Calculated properties

ZrNbVGe6 [P2] by PBEsol -> formation energy -0.4 eV/atom